Formula & System & Functional & Remark & Bader charge of La [e] & Bader volume of La [Å³] & Magnetic moment of La [μB] & Distance from La to its nearest atom [Å] \\
\hline
La on Ta's site in amorphous TaC & mean over sites & DFT-r2SCAN & a learned potential made the glass & 1.39 & 17.9 & 0 & 2.44 \\